compound; space group; functional; remark; min[E_CB2(k) − E_CB1(k)] for k near the CBM (HSE06, up to 5 eV) [eV]
ZnHfN2; P3m1; HSE; -; 1.75
Y₃WO₇; No. 20; HSE; without spin-orbit coupling; 0.54
ZnBeGe₂N₄; No. 82; HSE; -; 0.68
Sc2TiO5; Cmcm; HSE; -; 0.00